Within optB88-vdW, Lu₂MgO₆Si (space group No. 148) is found to have a theoretical smallest valence-to-conduction band gap at the same k-point of 5.260 eV.
Within r²SCAN, B₄TaW₃ (space group No. 38) ((100) in-plane biaxial strain of +2%) is found to have an average DOS within approximately ±0.2 eV of the Fermi level of 0.322 states/eV per atom, a strain energy per atom of 15.84 meV per atom and an average in-plane stress (tensile positive) of 11.81 GPa.
Within PBEsol, Al₄Cr₃Ru (space group No. 123) is found to have an average DOS within approximately ±0.2 eV of the Fermi level of 0.621 states/eV per atom, a spin polarization near EF of -17.18 % and a largest single-site spin moment (m_max) of 2.507 μ_B.
Within PET-OMat-S (machine-learned potential), InNiPd₄ (space group No. 65) is found to have a Voigt–Reuss–Hill shear modulus of 45.15 GPa, a Young's modulus (Voigt–Reuss–Hill average) of 123.1 GPa, a Hill-averaged Poisson ratio of 0.363, a longitudinal wave velocity of the polycrystalline aggregate of 4.410 km/s, a polycrystalline shear wave velocity of 2.042 km/s and a Debye temperature ΘD from the average sound velocity of 275.8 K.